At the PBE0-D3(BJ)//ωB97X-D3(BJ) level, the In(CH3)3···SiH3N(CH3)2 reactant complex on the gas-phase ligand-exchange pathway to In(N(CH3)2)(CH3)2 + SiH3CH3 (singlet) (remark: not checked against measurements) shows a H − H(separated reactants) at 298 K of -55.6 kJ/mol.

At the PBEsol on HSE06 geometries level, the F_O-Al_Hf complex in baddeleyite-type HfO2 (charge +1, spin 1/2, on the O site with 3 Hf at a mean 2.08 Å, about C1 symmetry, nucleus: F with 2 Hf at 2.21 Å and 1 Al at 2.35 Å, part of the defect, 2.63 Å from the atom with the most spin) (remark: a lower, rearranged state exists) shows a Voronoi spin population of the atom of 0.003 electrons.

According to optB88-vdW//rev-vdW-DF2, the Pt(CH3)(CO)* → Pt(CH3)* + CO* reaction on silicon-terminated PtSi(011) (axes b < a < c) (remark: the same calculation in rev-vdW-DF2 missed its lab check; a pose with a barely broken bond is lower) has an Ea from the adsorbed reactant of 0.93 eV.

According to DFT-HSE06, Ga-substituted wurtzite AlN (33.3% cation-site substitution) (stress-free, one quasi-random Al32Ga16N48 cell) (remark: the same calculation in r2SCAN+rVV10 missed its lab check) has a kt^2 of 4.2 %.

According to PBEsol on rescaled r²SCAN geometries, the F_Cu–F_Cu defect pair in cubic Cu (Fm-3m, no. 225) (108-site supercell, 2.53 Å apart, on lattice sites 3.57 Å apart, sharing 4 host neighbours) (remark: the same calculation in r2SCAN missed its lab check on indium's pairs in Cu and Ag) has a pair binding energy (positive when binding is favorable) of 0.348 eV.

At the ωB97M-V//PBE0-D3(BJ) level, the gas-phase reaction TiCp2H2 → TiCp2H + H (remark: not checked against measurements) shows a bond-breaking enthalpy at 298 K of 213.9 kJ/mol, a Gibbs free energy of reaction at 298 K and 1 bar of 179 kJ/mol, a Gibbs free energy of reaction at 500 K and 1 bar of 155 kJ/mol and a Gibbs free energy of reaction at 700 K and 1 bar of 131 kJ/mol.

At the r²SCAN + dilute-defect thermodynamics level, orthorhombic CaSi (Cmcm, no. 63) (0.2 at.% excess Ca) (remark: this method missed its lab check on diffusion in compounds; uses lower magnetic states in which it wasn't relaxed) shows a c-axis effective activation energy for diffusion mediated by Ca vacancies at 300 °C, E_f + Em of 3.99 eV, a c-axis effective activation energy for diffusion mediated by Si vacancies at 300 °C, E_f + Em of 0.74 eV, an Ea = E_f + Em for diffusion along [001] mediated by Ca antisite-vacancy pairs at 300 °C, effective value of 1.44 eV, an effective Ea of diffusion by the divacancy mechanism at 300 °C, c direction, sum of formation and migration energies of 3.49 eV and an effective diffusion activation energy, interstitial Ca, c direction, 300 °C, including formation and migration contributions of 3.78 eV.

At the r²SCAN-D4/SMD//B3LYP-D4 level, the aqueous cleavage of the V-O bond of VO(OH)2-OVO(OH)2 (a cluster model of V2O5) by F⁻ (3 further explicit waters, etchant at 1 mol/L, a path on which the metal first binds the new group) (remark: this method missed its lab check; includes the metal's uptake of water; the metal may hold too few waters; forms with a further bridge, which can be much lower, were left out) shows a reactant-complex free energy at 25 °C, referenced to the free reactants of -11.3 kJ/mol, a relative Gibbs energy of TS1 (V-F bond forming and H transfer, 25 °C, separated reactants taken as zero) of 6.6 kJ/mol, a free-energy difference at 25 °C (first intermediate, with the bond intact and a non-water entering group attached to the metal, minus separated reactants) of -30.6 kJ/mol, a relative free energy of the bond-intact second intermediate bearing a new non-aqua ligand on the metal (25 °C, sum of isolated reactants set to zero) of -2.2 kJ/mol, a G(TS3, V-O breaking) − ΣG(isolated reactants) at 25 °C of 16.4 kJ/mol and a Gibbs free energy of the product complex relative to the separated reactants at 25 °C of -9.8 kJ/mol.

According to B3LYP-D4/C-PCM with no outer waters, aqueous [Y(NH2OH)(H2O)7]³⁺ (square antiprismatic, singlet, ligand bound by 1 O on N, protonated at amine N; ligand, in any protonation state: hydroxylamine) has a bond distance d(O–H) for the H with the most positive atomic charge of 0.970 Å, a zero-point energy of 558.9 kJ/mol and a coordination number of the Y center of 8.

At the ωB97M-V/SMD//B3LYP-D4 level, the aqueous cleavage of the Si-H bond of Si-H at a corner of a ten-atom cage cut from silicon and capped with H, as on a (111) face (a cluster model of silicon) by water (3 further explicit waters, in pure water, associative path) (remark: this method missed its lab check; in ωB97M-V/SMD it lies below a neighboring minimum, so is no barrier from that side) shows a Gibbs activation energy ΔG‡ of TS1 measured from the separate reactants (2 H transfers with formation of the Si-O bond, 25 °C) of 114.3 kJ/mol.

According to DFT (LDA), a bilayer of α-In2Se3 (fourfold side down) sliding from AbBcA BcCaB to AbBcA CaAbC stacking (sites lettered from the bottom, anions in capitals) (remark: not checked against measurements; rough, as the gap is nearly or fully closed; a layer's own planes slip at some shifts, so it may keep its form only by symmetry; the LDA lacks long-range dispersion) has an interlayer binding energy (in AbBcA BcCaB stacking) of 11.90 meV/Å².

At the DFT-r2SCAN level, the O_i-Hf_In complex in monoclinic ZnGaInO4 (P2/m, no. 10) (Ga and Zn ordered in rows, charge +1, on the In site with 6 O at 2.17 to 2.23 Å and the O site with 1 Ga at 1.94 Å and 3 In at 2.21 to 2.23 Å) shows a net atomic charge from Bader analysis for one O atom 6.0 Å from the center of the defect of -1.30 e, a net atomic charge from Bader analysis for one O atom 6.1 Å from the center of the defect of -1.30 e and a net atomic charge from Bader analysis for one Ga atom 6.3 Å from the center of the defect of 1.89 e.

According to harmonic transition-state theory on optB88-vdW//rev-vdW-DF2, the transfer of the trimethylenemethane ligand from adsorbed Ru(tmm)(CO)2 to the Ru(0001) surface to leave adsorbed Ru(CO)2 (tmm: trimethylenemethane) (remark: the same calculation in rev-vdW-DF2 missed its lab check on barriers; the saddle has no imaginary mode on a rigid slab) has a log10(kf/s⁻¹) at 200 °C of 6.4, a log10(kf/s⁻¹) at 300 °C of 7.5, a log10(kf/s⁻¹) at 400 °C of 8.3 and a common logarithm of the rate constant of the back reaction in s⁻¹ per site, at 300 °C and unit coverages of 4.9.

At the ωB97M-V/SMD//B3LYP-D4 level, the first transition state in the aqueous cleavage of the Si-O bond of Si(OH)3-OSn(OH)3 (a cluster model of a silicate of Sn) by HF (3 further explicit waters, etchant at 1 mol/L, associative path; at this point: Si-F forms) shows a Si-O Wiberg bond order (bond to the leaving group) of 0.61, a partial charge on the central Si from IAO population analysis of 1.93 e, an intrinsic atomic orbital (IAO) charge of the departing oxygen of -0.84 e and a Wiberg index of the developing Si···F bond of 0.20.

According to DFT-PBEsol, interstitial H at the coincidence interface of NiAl(110) with Si-terminated 3C-SiC(111) (one solute atom per 1.16 nm², matched at 10:14 surface cells, rotated by 10.9°, SiC strained by 1.4% and -0.6%) (remark: the same calculation in r2SCAN missed its lab check; an idealized interface, with no sites tried inside the SiC) has an effect of solute on work of separation, per solute atom, Rice-Wang (positive = cohesion-enhancing, negative = embrittling), NiAl-side fracture surface carrying the solute of -0.51 eV.

At the r²SCAN+rVV10 level, a surface Ru atom (bonded to 6 Al and 4 Ru, and to S of the adsorbate; 0.1 Å above the adsorbate-free surface's top heavy atom) beside reacted BuSH (split into C4H9S (on Ru) and H (on Ru)) on clean RuAl(110) slab (coverage 1.00 per nm²) (remark: other products may be lower) shows a min. Ru-Al bond distance of 2.56 Å, a max. Ru-Al bond distance of 2.70 Å, a minimum bond distance r_min(Ru–Ru) of 2.95 Å, a longest Ru-Ru bond distance of 3.09 Å and a Ru–S bond length to the adsorbate of 2.30 Å.

According to rev-vdW-DF2, Si2 adsorbed on the (111) facet of NiSi2 with Si as the terminating layer (remark: an adsorbate's atoms are at most weakly bonded to each other; some starts fell apart, so it may be short-lived) has a nearest-neighbour distance from adsorbate Si to surface Si of 2.28 Å, a minimum adsorbate–surface Si–Ni distance of 2.46 Å and a Si–Si bond distance in the adsorbate of 2.92 Å.

At the rev-vdW-DF2//r²SCAN+rVV10 level, the reaction Ru(tmm)(CO)3 → Ru(tmm)(CO)2* + CO* (Ru(tmm)(CO)3 = tricarbonyl(trimethylenemethane)ruthenium) at a full inhibitor layer of trimethoxy(propyl)silane (bound by Si(nPr)(OMe)3 → SiC5H13O2* + CH2O* + ½ H2; 2.0 per nm²) on bare molybdenum(110) (1.54 nm² cell) (remark: not checked against measurements; from a constrained structure, not a true saddle; the inhibitors move aside, over an unknown barrier; the top may be a constrained point on the way into the layer) shows a ΔE‡ relative to the separated reactants of 0.74 eV and a ΔE‡ shift of the TS level by the inhibitor (inhibited − uninhibited, best site on each) of 5.49 eV.

According to ωB97M-V//ωB97X-D3(BJ), the gas-phase dissociation Zr(NCO)(OMe)3⁺ → Zr(OMe)3⁺ + NCO (remark: not checked against measurements) has a 0 K dissociation energy of 1.66 eV.

At the harmonic transition-state theory on optB88-vdW//rev-vdW-DF2 level, the reaction CCN* → C2* + N* on Si-terminated Mo3Si(110) (remark: the same calculation in rev-vdW-DF2 missed its lab check on barriers) shows a log10(kf/s⁻¹) at 200 °C of 2.0, a log10(kf/s⁻¹) at 300 °C of 3.9, a log10(kf/s⁻¹) at 400 °C of 5.2 and a common logarithm of the rate constant of the back reaction in s⁻¹ per site, at 300 °C and unit coverages of 3.1.

According to optB88-vdW//PBE0-D3(BJ), the gas-phase reaction AlH2(CH3) → Al(CH3) + H2 (remark: the same calculation in ωB97M-V missed its lab check on main-group barriers) has a ΔH‡_298 (single step) of 251.7 kJ/mol.

According to r²SCAN with a full core hole, an O atom (neighbours Ga at 1.90 Å (which has 5 O), Zn at 2.00 Å (4 O), In at 2.22 Å (5 O), In at 2.30 Å (5 O)) in amorphous In-Ga-Zn oxide (In:Ga:Zn = 5:1:3) (defect-free, quenched sample 3, 1 eV broadening, energy scale calibrated to ZnO's measured peak) (remark: not checked against measurements; a learned potential made the glass) has an oxygen K-edge photoabsorption cross section at peak 1 of 2 of 1.30 Mb and a peak absorption cross section at the oxygen K edge (2nd peak out of 2) of 0.81 Mb.

According to r²SCAN+rVV10//rev-vdW-DF2, Ti(cyclo[CCHCHCHCHCH]) adsorbed on Al-terminated Al3Ti(110) (remark: the same calculation in rev-vdW-DF2 missed its lab check; may include the slab's own magnetism) has a formation energy (reference species: Ti(s), CH4(g), H2(g)) of 6.36 eV.

According to r²SCAN + Landauer transport, the Σ35 (513)[11-2] symmetric tilt grain boundary in bcc W (remark: this method missed its lab check) has an areal resistance of 1.34 fΩ m², an average electron reflection coefficient of 52.8 % and a ballistic Landauer conductance per unit area of 0.3950 ×10¹⁵ S/m².

According to optB88-vdW//r²SCAN+rVV10, the reaction [C5HF6O2]* + MoO2Cl2 → Cl* + [C5HF6O2]MoO2Cl at a full inhibitor layer of hexafluoroacetylacetone (enol) (bound by Hhfac + OH* → C5HO2F6* + H2O; 2.7 per nm²), less one molecule per cell, on amorphous Al2O3 with 7.2 OH/nm² (1.11 nm² cell) (remark: not checked against measurements; one patch of a glass that a learned potential made; the slab has a lower form) has an overall reaction energy, separated reactants to separated products of 1.36 eV.

At the DFT-HSE06 level, polar orthorhombic (Pca21) ZrO2 with Mg on 3.12% of the cation sites and Ta on 6.25% of the cation sites (stress-free, one quasi-random Zr29Ta2MgO64 cell, single domain, axis 1 the long one and 3 along the polarization as counted from fluorite) (remark: not checked against measurements) shows a second-order elastic constant C44 of 88 GPa, a second-order elastic constant C55 of 78 GPa and a second-order elastic constant C66 of 117 GPa.

At the DD-PBE0 level, self-trapped holes (a peroxide at charge +2) in amorphous In-Zn oxide (In:Zn = 2:1) (on atoms within a few Å of an O site at the top of the valence band, originally bonded to Zn at 1.91 Å, Zn at 2.13 Å, In at 2.14 Å, In at 2.18 Å) (remark: a learned potential made the glass; not checked against measurements, and a related check on crystals missed; a single hole may be bound too weakly; one site in one model) shows a donor ionization energy (+1/0) of 1.67 eV and a trap level Et − Ev (+1/0) of 0.87 eV.

At the r²SCAN+rVV10 level, the reaction Hf-O + H2O → Hf-OH + H-O of one molecule with one Hf-O bond in glassy Hf2Si2O5N2 (at one 1.89 Å bond picked as typical, with the attacked Hf bonded to 3 O and 2 N, and the leaving O to 1 Si and 1 Hf at an angle of 157° to the bond, at the transition state) (remark: a learned potential made the glass; the attacked bond doesn't fully break) shows a Bader charge on the attacked Hf atom of 2.56 e, a net Bader charge on the departing O of -1.44 e, an AIM charge on the oxygen atom from the reactant molecule of -1.29 e and an AIM charge on the hydrogen atom being transferred of 0.67 e.

At the r²SCAN+rVV10//rev-vdW-DF2 level, an adlayer of acac on Rh(111) (1.57 nm² cell, acac: acetylacetonate) (remark: not checked against measurements; the slab's lower magnetic state isn't used) shows an E_f/adsorbate (mean) at 0.6 per nm², gas references CH4, H2O and H2 of 4.38 eV, an E_f/adsorbate (mean) at 1.3 per nm², gas references CH4, H2O and H2 of 4.36 eV, an E_f/adsorbate (mean) at 1.9 per nm², gas references CH4, H2O and H2 of 4.40 eV, an E_f/adsorbate (mean) at 2.5 per nm², gas references CH4, H2O and H2 of 4.51 eV, an E_f/adsorbate (mean) at 3.2 per nm², gas references CH4, H2O and H2 of 4.78 eV and an E_f/adsorbate (mean) at 4.5 per nm², gas references CH4, H2O and H2 of 5.43 eV.

According to harmonic transition-state theory on rev-vdW-DF2, the reaction Ti(CH3CH(CH3)O)2(NH2)* → Ti(CH3CH(CH3)O)2(NH)* + H* on N/Ti-terminated TiN(100) (remark: this method missed its lab check on barriers) has a log10(kf/s⁻¹) at 200 °C of 5.2, a log10(kf/s⁻¹) at 300 °C of 6.6, a log10(kf/s⁻¹) at 400 °C of 7.6 and a common logarithm of the rate constant of the back reaction in s⁻¹ per site, at 300 °C and unit coverages of 9.0.

At the rev-vdW-DF2//r²SCAN+rVV10 level, the O adatom on β-Si3N4(10-10) bearing 4.5 NH2 and 4.5 NH groups per nm² (coverage 0.76 per nm², reacted: NOH2 (with NH2 from the surface, on Si)) (remark: not checked against measurements; other products may be lower) shows an energy of reactive adsorption from the gas phase, negative for exothermic adsorption of -3.72 eV.

At the DFT-r2SCAN level, Nb_Hf in an MIM capacitor (monoclinic HfO2(010) dielectric, Mo(110) electrodes, 5.6 extra O/nm²) (3.2 Å from the electrode's outer plane at interface 1, in the monoclinic HfO2, at a site bonded to 7 O, 9.4×10¹³ per cm²) (remark: one site in one model; only its sign was checked against measurements) shows a change in n-type Schottky barrier height, ΔSBH_n (positive with rising EWF) of -0.15 eV.